First-principles data

## a-InGaZnO (In:Ga:Zn = 2:3:1), O atom (bonded to 3 Ga; 3.84 Å from the defect) at interstitial H (charge -1; as a hydroxyl; nearest metals Ga at 2.3 Å, Ga at 2.3 Å, Ga at 2.7 Å, In at 2.8 Å and In at 2.9 Å)
DFT-r2SCAN results
remark: such values missed their lab check; a learned potential made the glass; metals trap two of the electrons, and in HSE06 such forms are almost never as stable as charge +1
¹⁷O quadrupolar coupling constant C_Q: 5.66 MHz
electric-field-gradient (EFG) asymmetry η: 0.49

## amorphous In-Ga-Zn oxide (In:Ga:Zn = 1:4:1), O atom (bonded to 1 In and 2 Ga; 3.31 Å from the defect) at an O vacancy (charge +2; the missing O was bonded to 1 Ga and 2 Zn; nearest metals Ga at 2.2 Å, Zn at 2.4 Å, Zn at 2.6 Å, Ga at 3.2 Å and Ga at 3.5 Å)
DFT-r2SCAN results
remark: such values missed their lab check; a learned potential made the glass; includes a lasting rearrangement of the glass
¹⁷O quadrupolar coupling constant C_Q: 5.98 MHz
electric-field-gradient (EFG) asymmetry η: 0.26